regular C-C bond with added H and OH near the interface of SiO2 on the polar faces of 4H-SiC (model 4), 1.1 Å deep in 4H-SiC, interface 1, Si-face (0001) 4H-SiC/SiO2 | TASK (remark: one site in one model; a lower structure may be missing; the defect moves or rebonds away from this site; a nearby site is lower; a lower state of another sort isn't counted; its depth differs with its charge; the same calculation in HSE06 missed its lab check) | thermodynamic transition level ε(+2/+1) relative to the 4H-SiC valence band maximum: 0.66 eV